Calculated properties

According to GFN1-xTB (tight binding), indium gallium nitride (InGa2N3) (Imm2) (under biaxial strain of +2% in the (100) plane, other dimensions fixed) has a strain energy per atom of 7.453 meV atom⁻¹ and a mean in-plane stress σ_∥ (positive = tensile) of 4.030 GPa.